Calculated properties

Ni5CdP in P4/mmm, #123 / LDA / mean density of states in a window of roughly ±0.2 eV centred on E_F 0.746 states/eV per atom
MnNi2Al3 in P4/mmm, #123 / HSE06 (remark: not the ground state) / mean density of states in a window of roughly ±0.2 eV centred on E_F 0.267 states/eV per atom / near-E_F spin polarization -15.84 % / maximum site-projected spin moment 3.843 μ_B